Computed values

* ligand-exchange pathway from Ti(CH3)Cl3 + SiCl4 to TiCl4 + SiCl3CH3 in the gas phase: ωB97X-D3(BJ) Ti–C interatomic distance for the bond that reacts in the first reactant 2.01 Å, Ti-C Mayer BO (reacting bond, reactant 1) 1.20, Hirshfeld partial charge on the Ti atom of the first reactant 0.45 e, internuclear distance of the reacting Si–Cl bond in the second reactant 2.02 Å, Si-Cl Mayer BO (reacting bond, reactant 2) 1.25, q_Hirshfeld(Si) in reactant 2 0.34 e
* diamond(100)-(2×1), with one H on each dimer atom, etch step (*C)2(*CH)CH + H2O(g) → (*C)(*CH)CH(OH) + *CH (H2O breaking the C-C back bond), lateral cell size: 1.01 nm²: HSE06-D3(BJ)//r2SCAN+rVV10 with a CCSD(T) cluster correction (remark: r2SCAN+rVV10 missed its lab check on barriers) energy barrier from the adsorbed reactants to the transition state 5.56 eV, saddle-point energy relative to the separated-reactant asymptote 5.46 eV, activation energy of the reverse reaction 1.85 eV, overall energy barrier (largest rise from any state to a later one) 5.56 eV